Computed values

NH2⁻ formation from TiCl(NH2)3 by gas-phase DEA with loss of neutral TiCl(NH2)2 by r2SCAN-D4//ωB97X-D3(BJ) (remark: not checked against measurements) → 0 K thermochemical threshold energy 3.08 eV
the Al adatom on Al/Lu-terminated L12 Al3Lu(100), ideal cut, lowest-energy termination by r2SCAN (remark: this method missed its lab check on pure metals' adatoms) → hopping barrier 0.16 eV, sum of formation and migration energies for diffusion, stoichiometric composition at 300 °C 1.29 eV